DFT results

formula	symmetry	theory	remark	energy of mixing from Rh3Sn4 and Ir3Sn4 in the C2/m structure [meV/atom]
Ir2RhSn4	P1, No. 1	DFT-LDA	doubtful: it includes the strain energy of another functional's geometry	-0.991